TaNbRu$_{2}$(110) (space group P4/mmm) (thickness t = 4.3 Å) was studied in DFT-PBEsol, where its work function equals 4.45 eV.
Within DFT-PBE, ε-titanium monoxide(10-10) (thickness t = 11.4 Å) is found to have a work function of 3.67 eV. When TiO (phase not stated) is measured, the work function is 4.7 eV (photoemission spectroscopy).
manganese bismuth(10-10) (space group P6$_{3}$/mmc) (thickness t = 3.7 Å) was studied in DFT-PBE, where its work function equals 4.11 eV.
Within DFT (LDA), a (100) film of WP (about 11 Å thick, with C for the outermost P) is found to have a work function of 5.35 eV.
Within DFT-PBE, a free-standing 2D crystal of ZrTaSe$_{4}$ is found to have a work function of 4.88 eV.
cobalt(II) telluride(11-20) (space group P6$_{3}$/mmc) (thickness t = 3.9 Å) was studied in DFT-PBEsol, where its work function equals 4.30 eV.
Within DFT-HSE06, an I substitutional on Te (3-fold site) in a sheet of GeSb$_{2}$Se$_{2}$Te$_{2}$ (1 in every 8 substituted) (remark: doubtful) is found to have a work function of 4.74 eV.
Within PBE+D3(BJ), a free-standing 2D crystal of TiSnS$_{2}$Se$_{2}$ (space group P2/m) (1 layer thick) is found to have a work function of 5.84 eV.
orthorhombic molybdenum digermanide(100) (thickness t = 12.6 Å) was studied in DFT-PBE, where its work function equals 4.79 eV.
Within RPBE, lithium arsenide(111) (space group Pm-3m) (thickness t = 9.1 Å) is found to have a work function of 3.63 eV.
PtNiGeSi(100) (space group Pmn2$_{1}$) (thickness t = 5.3 Å) was studied in DFT-PBEsol, where its work function equals 4.62 eV.
Within DFT-PBE, the (11-20) surface of TaNbN2 (space group P-6m2) (4.5 Å film) is found to have a work function of 4.09 eV.
Within DFT (LDA), a free-standing 2D crystal of TiSn$_{2}$SSe$_{5}$ (space group Cm) (2-layer slab) (remark: doubtful) is found to have a work function of 5.91 eV.
Within DFT (LDA), the (110) surface of Nb3NiZn (space group I4mm) (9.3 Å film) is found to have a work function of 4.45 eV.
A (100) surface slab of TaTiSi$_{2}$ (approximately 7 Å thick, indexed in the unit cell of the ordered structure) was studied in DFT-PBEsol, where its work function equals 4.16 eV.
Within DFT-PBE, the (110) surface of BaFe2S3 (space group Cmcm) (13.6 Å film) (remark: doubtful) is found to have a work function of 3.42 eV.
A free-standing 2D crystal of rhombohedral zinc indium sulfide (1 layer thick) was studied in PBE+D3(BJ) (remark: doubtful), where its work function equals 6.49 eV.
Within DFT-PBE, the (100) surface of PdNiGe2 (space group Pmn21) (7.0 Å film) is found to have a work function of 4.44 eV.
Within BLYP, a sheet of Ge4H (with Br for the outermost H) is found to have a work function of 4.98 eV.
WMoN(100) (space group I-4m2) (thickness t = 6.3 Å) was studied in DFT-PBEsol, where its work function equals 4.10 eV.
Within DFT-PBE, delta′-niobium nitride(10-10) (thickness t = 7.7 Å) is found to have a work function of 3.57 eV. Experimentally, NbN (phase not stated) has a work function of 3.92 eV.
The (100) surface of MnP-type PdSi (space group Pnma) (5.5 Å film) was studied in DFT-r2SCAN, where its work function equals 5.03 eV.
A free-standing 2D crystal of copper monotelluride was studied in DFT-r2SCAN, where its work function equals 4.71 eV.
Within DFT-PBEsol, MoRu(11-20) (space group P-6m2) (thickness t = 4.1 Å) is found to have a work function of 4.16 eV.